Simulation summary

Task: estimate the r2SCAN+rVV10 result for intermetallic Sc2Al3 (Fdd2).
Answer: cell volume per atom 19.1 Å³ per atom

Task: estimate the r2SCAN meta-GGA result for the yttrium ruthenium silicide YRu2Si (Cmcm).
Answer: density ρ 7.45 g/cm3, cohesive energy Ec 6.03 eV atom⁻¹ and DOS at the Fermi level 0.519 per eV per atom

Q: What does r2SCAN meta-GGA give for the calcium cadmium oxide CaCd7O8 (P-6m2)?
A: The calculated bandgap energy is 0.43 eV.

Task: estimate the r2SCAN meta-GGA result for wurtzite ZnO (P63mc) (temperature: 300, carriers: electrons, doping: 19).
Answer: AMSET peak σS² along the most favourable axis divided by σS² along the least favourable axis at equal n-type doping and 300 K 1.0, zT_max (n-type, 300 K, assumed κ_lat) 0.10, electron deformation potential 3.8 eV, high-frequency dielectric constant used as input to AMSET 4.4, AMSET input static dielectric constant ε0 9.1 and effective polar optical phonon energy ħω_po 70 meV

Q: What does r2SCANh give for Zn12ZrGe5O24 (P1)?
A: The calculated bandgap energy is 3.75 eV.

Task: estimate the r2SCAN meta-GGA result for TaMn3 (Fm-3m).
Answer: shear elastic modulus 67 GPa and elastic modulus 166 GPa

Task: estimate the r2SCAN meta-GGA result for the silver gallium sulfide AgGaS2 (P3m1).
Answer: net magnetization 0.00 μB per atom

Task: estimate the r2SCAN+U result for Ca4MnO5 (I4/m).
Answer: surface V_O formation energy 6.12 eV

Q: What does r2SCAN+rVV10 give for the lithium indium iodide LiIn2I3 (Pnma)?
A: The ΔHf is -0.76 eV atom⁻¹.

Task: estimate the r2SCAN meta-GGA result for the (10-14) facet of calcium zirconium arsenide CaZrAs2 (R-3m).
Answer: surface energy σ 0.63 J m-2

Q: What does r2SCAN meta-GGA give for the intermetallic ErLu2Fe9 (02-21) surface (R-3m)?
A: The surface energy σ is 1.88 J m-2.

Q: What does HSEsol give for Ba4Ga6O13 (Iba2)?
A: The cell volume per atom is 15.1 Å³ per atom.